Simulation summary

1. AlInSrGe2 [P3m1], Tl substituting for Al, 1 out of 9: rev-vdW-DF2 D(E) averaged from about 0.4 eV below to about 0.4 eV above EF 0.157 states/eV per atom
2. AlZnSiN3 [P1], Pb substituting for Al, 1 out of 6: r2SCAN substitutional energy 7.20 eV
3. (001)-oriented B19′ TiNi surface, 13.9 Å thin film: HSE06 vacuum work function 4.07 eV
4. (111)-oriented Cs2PoI6 surface [Fm-3m], 6.8 Å thin film: HSE06 surface energy σ 0.04 J m-2